DFT results

Task: estimate the RPBE + transition-state theory with r²SCAN vibrations result for ReAl6 (#63) (stoichiometric composition) (remark: the same calculation in r2SCAN missed its lab check on diffusion in compounds; a lower path may exist).
Answer: Arrhenius activation energy of the a-axis net-transport diffusion coefficient (not the tracer one) of Al at 300 °C 1.83 eV, log₁₀(Da / cm² s⁻¹) for net Al transport at 100 °C (non-tracer) -27.0, log₁₀(Da / cm² s⁻¹) for net Al transport at 300 °C (non-tracer) -18.3 and log₁₀(Da / cm² s⁻¹) for net Al transport at 400 °C (non-tracer) -16.0